According to vdW-DF-cx, LiCdBi (space group F-43m) (remark: without LO-TO splitting) has a highest optical phonon frequency at Γ of 190 cm-1. At the HSE06@PBE level, Mo$_2$SeTe$_3$ (space group P3m1) (+1.5% biaxial strain in the (0001) plane, other dimensions held) shows a calculated band gap E$_g$ of 0.85 eV. At the r²SCAN level, Ni$_3$Hf$_2$Si$_4$ (space group Cmce) (+1% biaxial strain in the (001) plane) shows a D(E) averaged from about 0.4 eV below to about 0.4 eV above E$_F$ of 0.373 states/eV per atom, an energy relative to the unstrained structure of 2.912 meV/atom and an average in-plane normal stress (+ tensile, − compressive) of 3.439 GPa. At the LDA level, the bismuth iron aluminum oxide Bi2FeAlO6 (space group R3, rhombohedral) (+1.5% equibiaxial strain in (0001)) (remark: doubtful) shows a conduction-band effective mass of 3.90 mₑ. At the GFN1-xTB (tight binding) level, Bi5AsSe3Te3 (space group P3m1) (+3% biaxial strain in the (0001) plane, other dimensions held) shows an energy relative to the unstrained structure of 18.77 meV/atom and an average in-plane normal stress (+ tensile, − compressive) of 3.215 GPa. According to PBE+D3(BJ), VMo$_2$WSe$_8$ (space group P-6m2) has a magnetic moment per atom of 0.07 μB per atom. According to PBEsol, GaTlSb$_2$ (space group P4/mmm) (remark: doubtful) has an average Fermi velocity of 9.077 10⁵ m/s. At the r²SCAN level, Ti$_3$ZrO$_8$ (space group C222) (+1.2% shear strain between [100] and [010]) (remark: doubtful: the cells may differ in a second way, such as a distortion that only some of them made, so their differences needn't come from the stated change) shows a hole effective mass (harmonic mean over directions) of 2.590 mₑ.